crystal, symmetry, case, functional, substitution energy E_sub [eV]
Ba₃Au₄, No. 148, "Cu_{Au} (site 1 of 3), substituted fraction x = 1/16", r²SCAN, 1.55
AgAl₇, No. 225, "Sn_{Al} (next to 2 Ag and 10 Al), substituted fraction x = 1/28", PET-MAD-S 1.6 (machine-learned potential), 0.81
Rh₄CuAl₃, No. 47, "Ni_{Cu}, substituted fraction x = 1/4", MACE-MPA-0 (machine-learned potential), 0.32
Ta₂Mn₃Ge, No. 166, "Mo_{Ta}, substituted fraction x = 1/8", r²SCAN, 0.63